Simulation summary

complex of one oxygen vacancy and 2 hydrogen atoms near the interface of orthorhombic-phase HfO2(100) on amorphous SiO2, depth into orthorhombic HfO2 from interface 1: 0.7 Å; hybrid DFT (HSE06) (remark: one site in one model; this method missed its lab check); Fermi-contact term A_iso for Hf-177, atom of highest spin density, q = +1 220.2 MHz